DFT results

- α-cristobalite SiO2(101) with 4.9 single silanols per nm², band of the C-H stretch of CH bonded to two C and Hf (8 modes per cell) at the reacting site after the step O-H* + Hf(MeCp)2Me(OMe) → O-Hf(MeCp)2Me* + MeOH, 1.6 nm² cell: r2SCAN+rVV10 (remark: such values missed their lab check in r2SCAN+rVV10; the product may have lower forms) ω_harm (intensity-weighted mean) 3220 cm-1, anharmonic frequency (Morse estimate) 3095 cm-1, harmonic freq. (deuterated, H → D) 2387 cm-1